Calculated properties

Compound & System & Theory & Remark & ⟨d⟩ of the stretching bonds [Å] \\
\hline
amorphous SiO$_2$ with a surface OH density of 4.1 nm⁻² & band of the O-H stretch of weakly hydrogen-bonded OH bonded to Si (one mode per cell) at the reacting site before the step O-H* + O-HfI3* → (O)2HfI2* + HI (earlier: HfI4 binds at O-H and loses I as HI), cell area 1.5 nm² & DFT-PBEsol & one small patch, and a learned potential made the glass & 0.987 \\